Calculated properties

According to r²SCAN+rVV10, a ferroelectric o-phase (Pca21) ZrO2 (001) layer between two grounded Ti-terminated TiN (111) contacts (8 cation planes thick, rock-salt TiN strained to fit the film, abrupt single-domain model, polarization counted from cubic fluorite, with 1/2 O removed and 1/2 N added for each outermost cation at its top interface, polarized toward the top interface, planes counted from the interface that the polarization points away from) (remark: not checked against measurements) has an average atoms-in-molecules (AIM) charge per cation in cation layer 1 of 2.20 e, an average atoms-in-molecules (AIM) charge per cation in cation layer 2 of 2.67 e, an average atoms-in-molecules (AIM) charge per cation in cation layer 3 of 2.68 e, an average atoms-in-molecules (AIM) charge per cation in cation layer 4 of 2.68 e, an average atoms-in-molecules (AIM) charge per cation in cation layer 5 of 2.68 e and an average atoms-in-molecules (AIM) charge per cation in cation layer 6 of 2.67 e.